DFT results

rigid-ion Morse (force field) gives Ti₃ZrO₈ (Pm, No. 6) (ε_[010] = -1.2%, uniaxial) an E(ε) − E(0) of 1.665 meV/atom and a uniaxial stress (tension positive) of -3.726 GPa.
SevenNet-l3i5 (machine-learned potential) predicts that Mn₂Ti₇ (C2/m, No. 12) (biaxially strained by +1.6% in the (001) plane, cell otherwise fixed) has an E(ε) − E(0) of 6.568 meV/atom and an average in-plane stress (tensile positive) of 4.126 GPa.